Calculated properties

| Compound | Symmetry | System | Method | Result | experiment |
|---|---|---|---|---|---|
| Ir2TiGa | Fm-3m | same cell size and shape as Ir2ZnGa | r²SCAN | electronic DOS in a window of about ±0.2 eV centered on the Fermi energy 1.216 states/eV per atom; average Fermi velocity 1.972 10⁵ m/s | - |
| Ag7Ni2 | I4/mmm | starting from the Immm structure | PBEsol | electronic DOS in a window of about ±0.2 eV centered on the Fermi energy 0.563 states/eV per atom; largest local spin magnetic moment μ_spin 0.466 Bohr magnetons; total energy with respect to the I4/mmm structure -52.98 meV per atom | - |
| CdGeS2 | P4/mmm | - | GAM | electronic DOS in a window of about ±0.2 eV centered on the Fermi energy 0.040 states/eV per atom; G_VRH 33.18 GPa; Young's modulus (Voigt–Reuss–Hill average) 83.07 GPa; C11 101.3 GPa; C12 34.14 GPa; C13 32.36 GPa | - |
| Hf5Te4 | I4/m | sheared by +4.5% between the [001] and [100] axes | MS1 | electronic DOS in a window of about ±0.2 eV centered on the Fermi energy 0.537 states/eV per atom | - |
| PtCoCu6 | P4/mmm | (001) biaxial strain, ε = +2.4% | r²SCAN | electronic DOS in a window of about ±0.2 eV centered on the Fermi energy 0.369 states/eV per atom; spin polarization ratio near the Fermi energy -27.02 %; largest local spin magnetic moment μ_spin 1.816 Bohr magnetons | - |
| FeNi4 | I4/m | - | PBEsol | electronic DOS in a window of about ±0.2 eV centered on the Fermi energy 1.276 states/eV per atom; spin polarization ratio near the Fermi energy -72.65 %; largest local spin magnetic moment μ_spin 2.684 Bohr magnetons; MAE (positive for easy axis) 0.019 meV per atom; MAE density (easy axis if positive) 0.291 MJ/m³; orbital part of the moment on the most strongly magnetic element 0.051 Bohr magnetons | FeNi4 (Fm-3m): magnetic anisotropy constant 0.00015 MJ/m³ (K1) |
| Ti3MoN4 | R-3m | - | r²SCAN | electronic DOS in a window of about ±0.2 eV centered on the Fermi energy 0.465 states/eV per atom | - |
| Hf2Nb3Te4 | Cm | - | HSE06 | electronic DOS in a window of about ±0.2 eV centered on the Fermi energy 0.316 states/eV per atom | - |